{"formula": "amorphous HfO2 with 6.7 OH per nm²", "case": "reaction O-H* + HfCpCl3 → O-Hf(C5H5)Cl2* + HCl (HfCpCl3 = trichloro(cyclopentadienyl)hafnium) at a full inhibitor layer of aniline (bound by aniline + OH* → C6H6N* + H2O; 4.2 per nm²), less one molecule per cell,, 1.19 nm² cell, gas at 10 Pa", "xc": "transition-state theory on optB88-vdW//r2SCAN+rVV10", "remark": "not checked against measurements; from a constrained structure, not a true saddle; one patch of a glass that a learned potential made; the true top may be higher; with estimated vibrations", "lg(k/s⁻¹) for the reaction starting from the adsorbed state, 250 °C": 1.6}
{"formula": "clean W(110) surface", "case": "MoF6 adsorbed on a full inhibitor layer of butanal (bound by butanal → C4H7O* + ½ H2; 4.0 per nm²), 1.48 nm² supercell, gas pressure 10 Pa", "xc": "transition-state theory on rev-vdW-DF2//r2SCAN+rVV10", "remark": "not checked against measurements; the adsorbed precursor is ionized, so this holds only at about one per cell; with estimated vibrations", "log10 of the equilibrium fractional coverage by the intact molecule at 400 °C, ignoring reactions": -5.6}
{"formula": "amorphous SiO2 with 4.1×10¹⁴ OH/cm²", "case": "reaction [C2H3O2]* + Mo(MeCp)(CO)2(NO) → [C2H3O2]Mo(MeCp)(CO)(NO)* + CO (Mo(MeCp)(CO)2(NO) = dicarbonyl(methylcyclopentadienyl)(nitrosyl)molybdenum) at a full inhibitor layer of acetic acid (bound by AcOH + OH* → C2H3O2* + H2O; 3.4 per nm²), slab cell with a surface area of 1.45 nm²", "xc": "r2SCAN+rVV10", "remark": "not checked against measurements; one patch of a glass that a learned potential made; the slab has a lower form", "ΔE_rxn (separated reactants → adsorbed products) [eV]": 0.71, "reaction energy from the separated reactants to the separated products [eV]": 0.91}
{"formula": "TiN(111) fully covered by F atoms sitting where the next N layer would be", "case": "reaction F* + MoOCl4 → Cl* + MoOFCl3, slab cell with a surface area of 0.93 nm²", "xc": "optB88-vdW//r2SCAN+rVV10", "remark": "not checked against measurements; a structure isn't fully relaxed; the product isn't quite the equation's", "reaction energy from the separated reactants to the separated products, with the surface annealed [eV]": -0.18}
{"formula": "bare Cu(111)", "case": "bis(2,4-dimethylpentadienyl)ruthenium adsorbed on a full inhibitor layer of aniline (bound by aniline → C6H6N* + ½ H2; 5.4 per nm²), 1.48 nm² cell, gas at 10 Pa", "xc": "transition-state theory on r2SCAN+rVV10", "remark": "not checked against measurements; with estimated vibrations", "log10 of the equilibrium fractional coverage by the intact molecule at 250 °C, ignoring reactions": -10.9}
{"formula": "Ru(0001), with a quarter layer of O in hcp hollows (2×2)", "case": "MoCl5 adsorbed on a full inhibitor layer of aniline (bound by aniline → C6H6N* + ½ H2; 4.0 per nm²), less one molecule per cell,, 1.76 nm² cell", "xc": "transition-state theory on r2SCAN+rVV10", "remark": "not checked against measurements; with estimated vibrations", "Arrhenius activation energy for molecular desorption (400 °C) [eV]": 3.62, "log10 of the frequency factor for molecular desorption in s⁻¹ at 400 °C": 18.8, "log10(k_des/s⁻¹) for molecular desorption at 250 °C": -16.1, "log10(k_des/s⁻¹) for molecular desorption at 400 °C": -8.3, "log10(k_des/s⁻¹) for molecular desorption at 550 °C": -3.4}